DFT results

formula; system; theory; remark; result
a bilayer of GaSe-type GaInSe2 (Se-In-Ga-Se from the bottom) on SnSe2 midway between AbC AccA and AbC BaaB stacking; sites lettered from the bottom, anions in capitals, strained to a common lattice; HSE06-D3(BJ) on r²SCAN+rVV10 geometries; not checked against measurements; electrostatic potential step (vacuum above minus below) 297.7 mV
bilayer of boron phosphide on WSSe (S-W-Se from the bottom) in AbA Bc stacking; bottom-up stacking notation, uppercase anions, strained into a commensurate 1×1 cell; optB86b-vdW; not checked against measurements; "electrostatic potential step (vacuum above minus below) 796.7 mV; interlayer shear mode of rigid layers 30.3 cm-1; interlayer breathing mode of rigid layers 56.6 cm-1"
a parallel bilayer of MoSi2N4 in AbBcBbA BcCaCcB stacking; under a vertical pressure of 2 GPa, sites lettered from the bottom, anions in capitals; HSE06-D3(BJ) on r²SCAN+rVV10 geometries; not checked against measurements; electrostatic potential step (vacuum above minus below) 183.2 mV
SnSSe/PtSe2 heterobilayer (top/bottom) in AbC/BaC stacking, upper layer Se-Sn-S bottom to top; bottom-up stacking notation, uppercase anions, strained into a commensurate 1×1 cell; optB86b-vdW; not checked against measurements; "electrostatic potential step (vacuum above minus below) -327.0 mV; interlayer shear mode of rigid layers 14.7 cm-1; interlayer breathing mode of rigid layers 28.0 cm-1"
bilayer of H-WSTe (S-W-Te from the bottom) midway between AbA BcB and AbA CaC stacking; stacking notation starts at the bottom, capitals mark anions; optB86b-vdW; "not checked against measurements; rough, as the gap is nearly or fully closed"; electrostatic potential step (vacuum above minus below) 2604.6 mV
5-layer stack of InSe in AbbA BccB CaaC AbbA CaaC stacking; stacking notation starts at the bottom, capitals mark anions; HSE06-D3(BJ) on r²SCAN+rVV10 geometries; not checked against measurements; "electrostatic potential step (vacuum above minus below) 1.8 mV; out-of-plane 2D polarization (positive upward) 0.016 pC/m"
a bilayer of H-MoSTe (S-Mo-Te from the bottom) in AbA AbA stacking; sites lettered from the bottom, anions in capitals; optB86b-vdW; "not checked against measurements; rough, as the gap is nearly or fully closed"; electrostatic potential step (vacuum above minus below) 2579.5 mV
double-layer MoSSe with AbA BcB stacking order and Se-terminated outer surfaces (planes Se, Mo, S, S, Mo, Se); +2% in-plane biaxial strain, sites labeled bottom to top, uppercase for anions and lowercase for cations; rev-vdW-DF2; not checked against measurements; "electrostatic potential step (vacuum above minus below) -80.8 mV; interlayer shear mode of rigid layers 20.7 cm-1; interlayer breathing mode of rigid layers 34.5 cm-1; splitting of the top two valence bands at K 84 meV; mean electrostatic potential at the upper layer's atoms minus the lower's -79.5 mV"
parallel bilayer of GaSe-type AlS on GaS in AbbA AbbA stacking; bottom-up stacking notation, uppercase anions, strained into a commensurate 1×1 cell; HSE06-D3(BJ) on r²SCAN+rVV10 geometries; not checked against measurements; electrostatic potential step (vacuum above minus below) 4.7 mV
bilayer of GaSe-type Ga2SSe (Se-Ga-Ga-S from the bottom) on GaS in AbbA AbbA stacking; bottom-up stacking notation, uppercase anions, strained into a commensurate 1×1 cell; rev-vdW-DF2; not checked against measurements; electrostatic potential step (vacuum above minus below) -268.9 mV
AbbA BccB In2SeTe homobilayer of GaSe-type layers, sequence Se-In-In-Te / Te-In-In-Se from the bottom up; stacking notation starts at the bottom, capitals mark anions; HSE06-D3(BJ) on r²SCAN+rVV10 geometries; not checked against measurements; electrostatic potential step (vacuum above minus below) -28.3 mV
a parallel bilayer of CdI2-type ZnBr2 on SnS2 in AbC BcA stacking; sites lettered from the bottom, anions in capitals, strained to a common lattice; rev-vdW-DF2; not checked against measurements; "electrostatic potential step (vacuum above minus below) 102.6 mV; interlayer shear mode of rigid layers 14.5 cm-1; interlayer breathing mode of rigid layers 30.3 cm-1"